DFT results

r²SCAN+rVV10 predicts that the reaction O-H* + Y(MeCp)3 → O-Y(MeCp)2* + MeCpH (Y(MeCp)3 = tris(methylcyclopentadienyl)yttrium) on amorphous HfO2 with 6.7 OH per nm² (1.19 nm² cell) (remark: one patch of a glass that a learned potential made) has a r(Y–O) for the bond formed, product structure of 2.26 angstrom.
r²SCAN+rVV10 predicts that the reaction Ru(tmm)(CO)3 → C7H5O3Ru* + H* (by C-H scission; Ru(tmm)(CO)3 = tricarbonyl(trimethylenemethane)ruthenium) at a full inhibitor layer of benzenethiol (bound by PhSH → C6H5S* + ½ H2; 1.9 per nm²) on clean Ru(0001) (in-plane cell area 1.57 nm²) (remark: not checked against measurements; the inhibitors move aside, over an unknown barrier) has a reaction energy from the separated reactants to the adsorbed products of -0.35 eV.